According to RPBE, the neutral O vacancy (V(O)) (next to 1 Ge) in Hf2GeSiO8 (I-4) (24-atom cell, from the pure elements) (remark: doubtful: it includes the strain energy of another functional's geometry) has a defect formation energy of 3.10 eV.

According to LDA, the neutral O vacancy (V(O)) in aurous oxide (Pn-3m) (24-atom cell, Au-rich) (remark: doubtful: it includes the strain energy of another functional's geometry) has a defect formation energy of 1.19 eV.

According to PET-OMat-S (machine-learned potential), the neutral Al vacancy (V(Al)) (site 3 of 6) in Ti2NbMoAl12 (Pmmm) (32-atom cell, from the pure elements) has a defect formation energy of 1.83 eV.

According to SevenNet-0 (machine-learned potential), a neutral Ga-on-In antisite (Ga(In)) in InGaAl2N4 (P-42m) (32-atom cell, from the pure elements) has a defect formation energy of -1.55 eV.

At the r2SCAN level, the neutral W vacancy (V(W)) (site 2 of 4) in W4SeTe7 (Cm) (24-atom cell, from the pure elements) (remark: doubtful: it includes the strain energy of another functional's geometry) shows a defect formation energy of 2.49 eV.

At the PBE+D3(BJ) level, the neutral Se vacancy (Vac(Se)) (site 2 of 4) in WMo2VSe8 (P-6m2) (36-atom cell, from the pure elements) shows a defect formation energy of 1.74 eV.

At the PBE level, a neutral native Si interstitial (Si(i)) in Sc2Pt3Si2 (Pbam) (28-atom cell, from the pure elements) shows a defect formation energy of 3.03 eV.

At the LDA level, the neutral O vacancy (V(O)) (next to 1 Al and 1 Ga) in In2GaAlO6 (R3) (40-atom cell, from the pure elements) (remark: doubtful: it includes the strain energy of another functional's geometry) shows a defect formation energy of 5.28 eV.

At the r2SCAN level, the neutral Al vacancy (V(Al)) (next to 8 Al and 4 Ta) in Ta2AgAl5 (P4/mmm) (32-atom cell, from the pure elements) shows a defect formation energy of 3.06 eV.

At the LAK level, the neutral Si vacancy (V(Si)) (next to 4 C) in GeSi3C3Sn (P3m1) (32-atom cell, from the pure elements) (remark: doubtful: it includes the strain energy of another functional's geometry) shows a defect formation energy of 3.77 eV.

At the PBE level, the neutral As vacancy (V(As)) (site 2 of 3) in In5P2As3 (Cm) (30-atom cell, from the pure elements) shows a defect formation energy of 2.34 eV.

At the optB88-vdW level, the neutral Sb vacancy (V(Sb)) (4-fold site) in SrCu2Sb2 (P4/nmm) (30-atom cell, from the pure elements) (remark: doubtful: it includes the strain energy of another functional's geometry) shows a defect formation energy of -0.08 eV.